With GGA-PBEsol, we obtain for tetragonal zinc metaborate (ZnB2O4) [I4/m, No. 87] a volume per atom of 10 Å³ per atom.
Calculations on orthorhombic Pd2Pt4Ge3 [Amm2, No. 38] (uniaxially strained by +2% along [010]) with optB86b-vdW yield a DOS near EF (about ±0.2 eV) of 0.235 states/eV per atom.
Calculations on hexagonal Ni9InSn2 [P-6m2, No. 187] with AM05 yield an E_form of 0.4 eV per atom.
Calculations on tetragonal K2NaLaF6 [I4/m, No. 87] with RS-DDH yield a computed electronic band gap of 11.1 eV.